DFT results

Li2RuBr6 (space group P-31m); rVV10; atomic volume: 24.9 A^3/atom